Computed values

TaTiNi₁₀ (C2/m)
functional: DFT-r2SCAN
density of states within about 0.4 eV of the Fermi energy: 0.984 states/eV per atom
G_VRH: 93.85 GPa
VRH Young's modulus: 247.2 GPa
enthalpy of mixing ΔH_mix from the Cmmm end members TaNi₅ and TiNi₅: -0.891 meV per atom
polycrystalline Poisson's ratio ν (Hill average): 0.317
longitudinal sound velocity v_l (polycrystalline): 5.919 km/s

Ga₄Al₂N₃As₃ (R3)
functional: DFT-HSE06
density of states within about 0.4 eV of the Fermi energy: 0.078 states/eV per atom

ZrV₄W (F-43m)
functional: DFT-r2SCAN
density of states within about 0.4 eV of the Fermi energy: 1.301 states/eV per atom

Hf₃AlN (Cmcm)
functional: DFT (LDA)
density of states within about 0.4 eV of the Fermi energy: 0.528 states/eV per atom

SrMg₂SnSi (I4mm)
functional: r²SCAN+SOC
density of states within about 0.4 eV of the Fermi energy: 0.300 states/eV per atom

Zr₃O (R-3c)
functional: DFT-r2SCAN
density of states within about 0.4 eV of the Fermi energy: 0.522 states/eV per atom

Nb₃Mo₁₃ (Pm-3m), substitutional Ti on the Mo site (Ti_Mo) (site 3 of 4), 1 out of 26
functional: DFT-r2SCAN
density of states within about 0.4 eV of the Fermi energy: 0.513 states/eV per atom

A15 Mo₃Ir, substitutional Re on the Ir site (Re_Ir), 1 out of 8
functional: DFT-r2SCAN
density of states within about 0.4 eV of the Fermi energy: 1.002 states/eV per atom

L12 VCo₃, substitutional Al on the Co site (Al_Co), 1 out of 24
functional: DFT-HSE06
density of states within about 0.4 eV of the Fermi energy: 0.335 states/eV per atom

Ca3Au8Si3 (P-1), neutral Au vacancy (site 2 of 4), 28-atom cell
functional: vdW-DF-C09
density of states within about 0.4 eV of the Fermi energy: 0.381 states/eV per atom

Cu₃AsSe₄ (Pmn2₁)
functional: DFT (LDA)
density of states within about 0.4 eV of the Fermi energy: 0.368 states/eV per atom

LaY₄Se₅ (R-3m)
functional: r²SCAN+SOC
density of states within about 0.4 eV of the Fermi energy: 0.493 states/eV per atom